{"compound": "zinc blende aluminum antimonide", "method": "PBEsol", "G_Hill [GPa]": 28.73, "Young's modulus (Voigt–Reuss–Hill average) [GPa]": 73.18, "total energy with respect to the I-4m2 structure [meV atom⁻¹]": -166.9, "measured": "shear modulus 31.1 GPa (zincblende, isotropic polycrystal average), Young's modulus 83 GPa (polycrystal, 298 K)"}
{"compound": "Mg2PI", "space_group": "R3m", "system": "on the lattice of Mg2PBr", "method": "PBE+D3(BJ)", "G_Hill [GPa]": 12.13, "Young's modulus (Voigt–Reuss–Hill average) [GPa]": 33.33, "elastic stiffness c11 [GPa]": 77.74, "elastic stiffness c12 [GPa]": 49.69, "elastic stiffness c13 [GPa]": 22.52}
{"compound": "In2Ga2AlSb5", "space_group": "Imm2, #44", "method": "SevenNet-l3i5 (machine-learned potential)", "G_Hill [GPa]": 15.64, "Young's modulus (Voigt–Reuss–Hill average) [GPa]": 40.67, "Poisson's ratio from the Hill-averaged bulk and shear moduli": 0.300, "empirical Vickers hardness estimate [GPa]": 2.362, "longitudinal wave velocity of the polycrystalline aggregate [km s⁻¹]": 3.262, "transverse acoustic velocity v_T in polycrystalline form [km s⁻¹]": 1.743}
{"compound": "Ga5AlN6", "space_group": "R3", "method": "GFN1-xTB (tight binding)", "G_Hill [GPa]": 51.98, "Young's modulus (Voigt–Reuss–Hill average) [GPa]": 132.4, "elastic stiffness c11 [GPa]": 174.2, "elastic stiffness c12 [GPa]": 64.72, "elastic stiffness c13 [GPa]": 50.31, "elastic stiffness c33 [GPa]": 199.1}